{"formula": "SrCo4As12", "sg": "Im-3", "xc": "r2SCAN meta-GGA", "average QTAIM charge of Sr [e]": 1.41, "average QTAIM charge of Co [e]": 0.14, "average QTAIM charge of As [e]": -0.16}
{"formula": "NiPt5Zn6", "sg": "P2/m", "xc": "r2SCAN meta-GGA", "CIELAB lightness L*": 80, "a* (CIELAB colour)": 0.00, "yellowness (b*)": 5, "CIELAB chroma": 5}